Calculated properties

compound, symmetry, theory, remark, highest phonon wavenumber at q = 0 (without LO–TO splitting) [cm^-1]
tetragonal Ba2Ca2As2O, #139, MACE-MPA-0 (machine-learned potential), without LO-TO splitting, 305